{"formula": "Zr3Al2O", "sg": "P4/mbm", "case": "(100) surface", "xc": "DFT-r2SCAN", "remark": "perhaps lowered by a distortion", "E_surf [J/m^2]": 1.48}
{"formula": "Hg₂Sr₃", "sg": "P4/mbm, No. 127", "case": "(310) face", "xc": "DFT-r2SCAN", "E_surf [J/m^2]": 0.49}
{"formula": "ordered Mg₀.₅Cd₀.₂₅Zn₀.₂₅O", "sg": "Pmn2₁, No. 31", "case": "(100) face", "xc": "DFT-r2SCAN", "E_surf [J/m^2]": 1.28}
{"formula": "InCuBaF₇", "sg": "C2/c, No. 15", "case": "(111) face", "xc": "DFT-r2SCAN", "E_surf [J/m^2]": 0.46}
{"formula": "InAc₃S₆", "sg": "Cmc2₁, No. 36", "case": "(110) face", "xc": "r²SCAN+rVV10", "E_surf [J/m^2]": 0.70}
{"formula": "Fe₂P₃O₁₀", "sg": "P2₁/m, No. 11", "case": "(101̄) face", "xc": "r²SCAN+U", "E_surf [J/m^2]": 0.78}
{"formula": "α-PbO2-type GeO₂", "case": "(011) face", "xc": "DFT-r2SCAN", "E_surf [J/m^2]": 1.43}
{"formula": "BaGe4O9", "sg": "P321", "case": "(10-10) surface", "xc": "DFT-r2SCAN", "E_surf [J/m^2]": 1.22}
{"formula": "Co₈N", "sg": "Fm3̄m, No. 225", "case": "(110) face", "xc": "DFT-r2SCAN", "E_surf [J/m^2]": 2.27}
{"formula": "CoGa2Al6", "sg": "P-62m", "case": "(10-12) surface, no spin", "xc": "DFT-r2SCAN", "E_surf [J/m^2]": 1.01}
{"formula": "RhCd₆O₈", "sg": "Fm3̄m, No. 225", "case": "(100) face", "xc": "DFT-r2SCAN", "E_surf [J/m^2]": 0.84}
{"formula": "BeCaO₂", "sg": "P3₁21, No. 152", "case": "(011̄2) face", "xc": "DFT-r2SCAN", "E_surf [J/m^2]": 1.36}
{"formula": "rutile SnO₂", "case": "(100) face", "xc": "r²SCAN+rVV10", "E_surf [J/m^2]": 1.70}
{"formula": "CsBiMnCl6", "sg": "P312", "case": "(11-22) surface", "xc": "r²SCAN+U+rVV10", "E_surf [J/m^2]": 0.20}
{"formula": "CuCo₈Hf₃", "sg": "R3m, No. 160", "case": "(022̄1) face", "xc": "DFT-r2SCAN", "E_surf [J/m^2]": 2.49}
{"formula": "delafossite CuFeO2", "sg": "R-3m", "case": "(01-12) surface", "xc": "r²SCAN+U", "E_surf [J/m^2]": 0.77}
{"formula": "Zn₃Sr₂As₂O₂", "sg": "I4/mmm, No. 139", "case": "(118) face", "xc": "DFT-r2SCAN", "E_surf [J/m^2]": 0.82}
{"formula": "2H-CdI₂", "case": "(011̄3) face", "xc": "r²SCAN+rVV10", "E_surf [J/m^2]": 0.18}
{"formula": "CuY₄Te₈", "sg": "Pc, No. 7", "case": "(011) face", "xc": "r²SCAN+rVV10", "E_surf [J/m^2]": 0.64}
{"formula": "SnZr₃O₈", "sg": "I4̄2m, No. 121", "case": "(105) face", "xc": "r²SCAN+rVV10", "E_surf [J/m^2]": 1.73}
{"formula": "TeSe₅", "sg": "C2, No. 5", "case": "(111) face", "xc": "r²SCAN+rVV10", "E_surf [J/m^2]": 0.26}
{"formula": "Zn₂HgSe₃", "sg": "Cc, No. 9", "case": "(221̄) face", "xc": "DFT-r2SCAN", "E_surf [J/m^2]": 0.43}
{"formula": "Ag2MgGeS4", "sg": "Pc", "case": "(110) surface", "xc": "DFT-r2SCAN", "E_surf [J/m^2]": 0.35}
{"formula": "ScNi₂O₄", "sg": "I4₁/a, No. 88", "case": "(101) face", "xc": "DFT-r2SCAN", "E_surf [J/m^2]": 1.44}